Calculated properties

monoclinic HfO2 (space group P2_1/c, No. 14), indium dopant on a hafnium site complexed with a lutetium dopant on a hafnium site, net spin 0 μB at charge 0 and 1 μB at charge -1 by DD-r²SCAN (remark: one charge is never the lowest (negative U); from an extrapolated curve; such values missed their lab check) -> energy released on relaxing charge state 0 from the equilibrium geometry of charge state -1 to its own 2.77 eV
alpha-quartz SiO2, boron dopant on a silicon site complexed with a hafnium dopant on a silicon site, in its lowest form at each charge by HSE06 (remark: not checked against measurements) -> relaxation volume in charge state 0 7.7 Å3
amorphous mixed oxide of indium, gallium and zinc in the atomic proportions 1:3:6, Zn atom (with a share of the trapped electrons; neighbours O at 1.99, 2.04 and 2.09 Å; nearest metal Ga at 2.36 Å; 4.92 Å from the defect) at interstitial H (charge -1; as a hydroxyl; nearest metals Zn at 2.4 Å, Ga at 2.4 Å, Ga at 2.6 Å, Ga at 2.8 Å and Zn at 3.1 Å) by r2SCAN (remark: such values missed their lab check; a learned potential made the glass; metals trap two of the electrons, and in HSE06 such forms are almost never as stable as charge +1) -> C_Q (e²qQ/h) of ⁶⁷Zn 30.6 MHz, η (EFG) 0.50
monoclinic ZrO2 (space group P2_1/c, No. 14), tin dopant on a zirconium site, charge -1, spin 1/2, about C1 symmetry, nucleus: O with 3 Zr at 2.13 to 2.21 Å and 1 Sn at 2.32 Å, 2.32 Å from the atom with the most spin by r²SCAN on HSE06 geometries (remark: this charge is never the stable one; in a test radical the isotropic part was over 25% off the all-electron value) -> isotropic ¹⁷O HFCC -97.9 MHz, axial component of the ¹⁷O hyperfine tensor, (A∥ − A_iso)/2 -10.7 MHz
amorphous mixed oxide of indium, gallium and zinc in the atomic proportions 3:1:1, O atom (bonded to 3 In and 1 Zn; 2.64 Å from the defect) at an O vacancy holding one H (charge +1; as H on metal; the missing O was bonded to 2 In and 2 Zn; nearest metals Zn at 1.7 Å, Zn at 1.8 Å, In at 2.5 Å, In at 2.7 Å and Zn at 3.6 Å) by r2SCAN (remark: not checked against measurements; a learned potential made the glass; without the cell's charged background, about 0.2 eV higher per unit of positive charge; with the core hole its sign may differ) -> ΔEB(O 1s, initial state) with respect to the pristine-film O average 0.51 eV, initial-state oxygen 1s core-electron binding energy minus that of the same atom without the defect 0.43 eV
the gas-phase protolysis Ga(CH3O)(CH3)2 + CH3OH → Ga(CH3O)2(CH3) + CH4 by r²SCAN-D4//ωB97X-D3(BJ) (remark: the same calculation in ωB97M-V missed its lab check on activation energies) -> enthalpy of activation at 298 K (singlet pathway, from separated reactants) 30.5 kJ mol⁻¹
Ce-doped polar orthorhombic HfO2 (Pca2₁) with Ce on 12.5% of cation sites, (111) film at -2% biaxial strain, one quasi-random Hf28Ce4O64 cell, uniform polarization reversal with the polar and spacer layers swapping roles by PBEsol (remark: the same calculation in r2SCAN+rVV10 missed its lab check; real films switch at far lower fields) -> intrinsic coercive field for forward switching, from the steepest slope of the energy path 9.2 MV/cm, backward-switching intrinsic Ec, from the steepest gradient of the energy–polarization path 7.3 MV/cm
thermal ALD cycle MoO2Br2 → purge → SiH2I2 → purge for Mo5Si3 on the Si-terminated (110) surface of Mo5Si3, doses: 10 Pa for 2 s then 100 Pa for 10 s, with 5 s purges by a mean-field microkinetic model on optB88-vdW//rev-vdW-DF2 (worse than guessing on published processes) (remark: this model missed its lab check; some by-products' volatility is assumed; saturation is unsure, as dense layers rebuild the surface; no growth of Mo5Si3, with solid SiO2 favoured; that may be false, as this functional puts deposition too far uphill) -> net Mo gain per ALD cycle at a substrate temperature of 400 °C 0.00 atoms/nm², net Si gain per ALD cycle at a substrate temperature of 400 °C 0.00 atoms/nm²
vitreous La2Si2O7, reaction Si-O + CH3OH → Si-OCH3 + H-O of one molecule with one Si-O bond, at one 1.66 Å bond picked as typical, with the attacked Si bonded to 4 O, and the leaving O to 2 Si at an angle of 118° to the bond by r²SCAN+rVV10 (remark: a learned potential made the glass) -> calculated band gap Eg at Γ of the pristine host (no molecule present) 4.90 eV, calculated Γ-point band gap of the supercell in the pre-reaction complex 4.76 eV, calculated Γ-point band gap of the cell at the transition state 4.66 eV, calculated Γ–Γ gap of the periodic cell in the product configuration 4.77 eV
rutile GeO2 (space group P42/mnm), Mo on Ge's site, charge +1, spin 1/2, about D2h symmetry, nucleus: O with 3 Ge at 1.85 to 1.92 Å, 4.5 Å from the atom with the most spin, mean of 4 alike by PBEsol on HSE06 geometries -> isotropic ¹⁷O HFCC -1.35 MHz, axial component of the ¹⁷O hyperfine tensor, (A∥ − A_iso)/2 -0.51 MHz, ¹⁷O quadrupolar coupling constant CQ 7.69 MHz, spin-up minus spin-down electron count in the atom's Voronoi cell 0.003 electrons
amorphous mixed oxide of indium, gallium and zinc in the atomic proportions 5:1:3, O atom (bonded to 2 In and 2 Zn at 1.97 to 2.06 Å), defect-free, quenched sample 6 by LAK on r²SCAN geometries (remark: such values missed their lab check; a learned potential made the glass) -> NQCC C_Q for ¹⁷O -1.75 MHz
diamond-cubic Ge, carbon interstitial, at the measured lattice, charge +1, spin 1/2, about C2v symmetry by PBEsol on HSE06 geometries -> total net spin on carbon atoms 0.51 electrons, total net spin on germanium atoms 0.49 electrons
Ti3AlC(001)/amorphous HfO2/Ti3AlC(001), O atom (bonded to 1 Ti at 2.04 Å, 2 Hf at 2.12 to 2.20 Å and 1 La at 2.51 Å; bonded to the added La; 2.1 Å into the amorphous HfO2 from the electrode's outer plane) at La on Hf's site (2.7 Å into the amorphous HfO2 from the electrode's outer plane) in a stack by PBEsol ΔSCF on r²SCAN geometries (remark: atoms' shifts narrowly missed their lab check; one small model of the interface; the stack's own moments are left out; the shift's zero is unsure by a few tenths of an eV) -> O 1s binding energy minus its average over sites 3 to 5.5 Å from the metal in amorphous HfO2 without the defect -0.08 eV, O 1s ΔBE, initial-state part (ref. mean line 3–5.5 Å from the metal in defect-free a-HfO2) 0.29 eV, O 1s ΔBE, final-state part (ref. mean line 3–5.5 Å from the metal in defect-free a-HfO2) -0.37 eV
amorphous In-Zn oxide (In:Zn = 2:1), In atom (bonded to 5 O; 3.26 Å from the defect) at an O vacancy (charge +2; the missing O was bonded to 1 In and 3 Zn; nearest metals Zn at 1.8 Å, Zn at 2.0 Å, In at 2.7 Å, Zn at 2.7 Å and In at 3.3 Å) by r2SCAN (remark: such values missed their lab check, which had only other elements; a learned potential made the glass) -> quadrupole coupling constant C_Q of ¹¹⁵In 261 MHz, η (EFG) 0.69
unsaturated bond on a Si atom bonded to three other Si atoms, close to the interface of Al2O3 on Si(001), 0.9 Å into the Si from interface 1, the upper (001) face of Si against Al2O3, total charge 0, reaction: Si-H + NH3 → Si-NH2 + H2 by HSE06 (remark: one path at one site in one model; an end point may not be fully relaxed; the path dips below its start; not checked against measurements) -> reactant-state energy measured from the neutral passivated site and a gas-phase NH3 molecule at infinite separation 0.96 eV
gaseous AlO2, name: aluminium dioxide by G0W0@ωB97X-D3(BJ)//ωB97X-D3(BJ) (remark: not checked against measurements) -> ionization energy of occupied level 7, counted from the highest, degenerate levels grouped 16.0 eV, ionization energy of occupied level 8, counted from the highest, degenerate levels grouped 16.2 eV, ionization energy of occupied level 9, counted from the highest, degenerate levels grouped 26.8 eV, ionization energy of occupied level 10, counted from the highest, degenerate levels grouped 29.9 eV, ionization energy of occupied level 11, counted from the highest, degenerate levels grouped 32.0 eV